## Sr2PdPtH8 (C2/m)
MACE-MPA-0 (machine-learned potential) results
energy of formation: -0.5 eV per atom

## BaLa₂Se₄ (No. 227)
PET-MAD-S 1.6 (machine-learned potential) results
energy of formation: -2.3 eV per atom